First-principles data

Q: What does B2GP-PLYP-D3(BJ)//ωB97X-D3(BJ) give for dissociative electron capture by gaseous SnH$_2$Br$_2$ to give SnH$_2$Br⁻ and atomic bromine (remark: not checked against measurements)?
A: The thermodynamic threshold (T = 0 K) is 0.73 eV.

Q: What does r2SCAN+rVV10 give for the etch step CHF3(g) → CHF2 (on 1 Cu) + F (on 3 Cu) (CHF3 breaking its C-F bond) on clean Cu(100) (1.01 nm² surface cell) (remark: not checked against measurements)?
A: The forward activation barrier starting from the adsorbed reactant is 1.53 eV, the saddle-point energy relative to the separated reactants is 1.29 eV, the reverse reaction barrier is 1.59 eV and the max_(i<j) (E$_j$ − E$_i$) along the reaction path is 1.53 eV.

Q: What does HSE06 ΔSCF on r2SCAN geometries give for a pair made of a vacancy on the C sublattice and B at the C position (VC–BC) in 4H-SiC (P6$_3$mc) (4H polytype, charge -1, on the C site with 4 Si at 1.89 Å, atom: C with 4 Si at 1.85 to 1.89 Å, 3.1 Å from the defect) (remark: such values missed their lab check)?
A: The C 1s core-level shift relative to the same site in the perfect crystal is -0.68 eV and the C 1s XPS chemical shift vs. the mean of all carbon sites in the defect-free crystal is -0.71 eV.

Q: What does r2SCAN+rVV10 give for acetone adsorbed on bare Mo(110) (molecular adsorption, coverage 0.89 nm⁻²) (remark: this method missed its lab check)?
A: The adsorption energy E$_{ads}$ (negative = exothermic) is -2.15 eV.

Q: What does a collision-limit estimate on ωB97M-V//PBE0-D3(BJ) give for the gas-phase reaction Zn(NHMe)2 → Zn(NHMe) + NHMe (remark: not checked against measurements)?
A: The upper bound on log10(k∞/s⁻¹) at 200 °C is -15.9, the upper bound on log10(k∞/s⁻¹) at 300 °C is -9.8 and the upper bound on log10(k∞/s⁻¹) at 400 °C is -5.4.

Task: estimate the HSE06 result for a single water molecule incorporated molecularly or as two hydroxyl groups in amorphous indium gallium zinc oxide (In:Ga:Zn = 5:1:3) (at a site beside a void where it rests at charge 0 as two hydroxyls, with O bonded to In at 2.11 Å, Zn at 2.12 Å, In at 2.28 Å, and O bonded to Zn at 2.13 Å, In at 2.28 Å, Zn at 2.37 Å, Zn at 2.50 Å) (remark: a learned potential made the glass; not checked against measurements, and a related check on crystals missed; one site in one model).
Answer: reaction energy for dissociation of the molecule into two hydroxyls -0.93 eV

Task: estimate the r2SCAN + harmonic transition-state theory result for a regular O atom near the interface of amorphous SiO2 on amorphous InGaZnO4 (2.2 Å into the amorphous InGaZnO4 from interface 2, total charge +1, reaction: O-H → H on another O, sought towards the channel's middle) (remark: one path at one site in one model; the products have a lower arrangement; only H's modes are counted; no tunnelling; not checked against measurements).
Answer: reverse-rate isotope ratio, H over D, at T = 125 °C 3.7 and reverse-rate isotope ratio, H over D, at T = 400 °C 2.4

Task: estimate the r²SCAN result for a Zn atom (neighbours O at 1.90, 1.90 and 1.92 Å; nearest metal Zn at 2.91 Å; 2.17 Å from the defect) at an O vacancy (charge +2; the missing O was bonded to 2 In and 2 Zn; nearest metals In at 1.8 Å, Zn at 2.2 Å, Zn at 2.5 Å, In at 2.9 Å and Zn at 3.2 Å) in amorphous indium-zinc oxide (1:5 In:Zn) (remark: such values missed their lab check; a learned potential made the glass).
Answer: ⁶⁷Zn quadrupolar coupling constant C_Q 53.1 MHz and electric-field-gradient (EFG) asymmetry η 0.26

Q: What does r2SCAN+rVV10 give for the reaction F* + MoOCl4 → Cl* + MoOFCl3 on amorphous Al2O3 with 7.2 F per nm² (1.11 nm² cell) (remark: this method missed its lab check on barriers; a lower path may exist; one patch of a glass that a learned potential made; the slab has a lower form)?
A: The ΔE‡ relative to the separated reactants is -0.31 eV.

Q: What does HSE06-D3(BJ)//r2SCAN+rVV10 give for the etch step (*O)2TiF2 + HF(g) + H2O(g) → (*O)TiF3 + *OH + H2O(g) (HF breaking the Ti-O back bond, with H2O as the proton's relay; once the site has reacted with 1 HF; Ti in place of the reacting Si atom; the site also has a dative bond to *OH) on α-cristobalite SiO$_2$(101) slab terminated by 4.9 single Si–OH groups per nm² of surface (1.63 nm² surface cell) (remark: r2SCAN+rVV10 missed its lab check on barriers)?
A: The E(TS) − E(adsorbed reactants) is 0.65 eV, the saddle-point energy relative to the separated-reactant asymptote is -0.61 eV, the activation energy of the reverse reaction starting from the adsorbed products is 0.20 eV and the overall activation barrier including desorption (largest uphill energy difference from any state to a later one) is 0.91 eV.

Task: estimate the PBE0-D3(BJ)//ωB97X-D3(BJ) result for the gas-phase DEA pathway of SiCl$_2$(C$_2$H$_4$) with SiCl$_2$⁻ as the ionic fragment and C$_2$H$_4$ as the neutral fragment (remark: not checked against measurements).
Answer: thermodynamic threshold (T = 0 K) -0.14 eV

Task: estimate the transition-state theory on RPBE with r2SCAN+rVV10's prefactor result for a single Cu adatom on W(110) with Au in a quarter of its top layer (remark: not checked against measurements; the added element's arrangement is assumed; the prefactor is assumed, and may be tenfold off).
Answer: exchange frequency per pathway with a surface atom at 25 °C 370000 s⁻¹, exchange frequency per pathway with a surface atom at 100 °C 8.5e+06 s⁻¹, exchange frequency per pathway with a surface atom at 250 °C 3e+08 s⁻¹ and exchange frequency per pathway with a surface atom at 400 °C 2.1e+09 s⁻¹